Simulation summary

formula & space group & case & method & remark & result \\
\hline
tetragonal Ag6Cu & I4/mmm, #139 & neutral nitrogen interstitial defect, 35-atom host supercell & v2-sregTM & - & density of states within about 0.4 eV of the Fermi energy 0.283 states/eV per atom \\
EuGa4 & I4/mmm & - & DFT (r2SCAN) & - & spin polarization around the Fermi energy 61.69 %; highest spin moment of any atom 6.904 Bohr magnetons \\
Rb2PdI2Br4 & I4/mmm & Te substituting for Br, 1 in 16 & MS1 & doubtful: it includes the strain energy of another functional's geometry & ΔE_sub 1.34 eV \\
F7In3Se & - & neutral fluorine-site vacancy (site 1 of 3) in a sheet, 33-atom supercell, elemental reference states & r²SCAN+D3(BJ)-ATM & - & E_form 5.09 eV \\
orthorhombic Ge4Ni4Sc3 & Immm, #71 & - & DFT (LDA) & - & density of states within about 0.4 eV of the Fermi energy 0.573 states/eV per atom \\
monoclinic AsSb2Se2 & C2/m, #12 & bismuth dopant on an antimony site (3-fold site), 1 in every 12 substituted & OFR2 & doubtful: it includes the strain energy of another functional's geometry & ΔE_sub -0.14 eV \\
VSnO4 & I41md & (110) surface, 4.6 Å film & DFT (PBEsol) & doubtful & WF 5.68 eV \\
monoclinic Ga3LaZn & P2_1/m, #11 & - & DFT (PBEsol) & without LO-TO splitting & maximum zone-center phonon frequency (no LO-TO splitting) 233 cm-1 \\